crystal; symmetry; theory; formation energy from the elements [eV/atom]
rhombohedral LiMg₃Ge₈; R-3m; r²SCAN; -0.1